| Crystal | Case | Theory | Remark | N↑ − N↓ in the atom's Voronoi cell [electrons] | Atomic s spin population ρs (PAW sphere) [electrons] | Atomic p spin population ρp (PAW sphere) [electrons] | d-orbital spin population in the atom's PAW sphere [electrons] |
|---|---|---|---|---|---|---|---|
| c-silicon | defect pair of substitutional Au and a F interstitial, charge -1, spin 1/2, about Cs symmetry, nucleus: Si with 3 Si at 2.31 to 2.33 Å and 1 Au at 2.34 Å, 4.03 Å from the atom with the most spin, mean of 2 alike | HSE06 | sensitive to the k-mesh | 0.063 | 0.001 | 0.018 | 0.004 |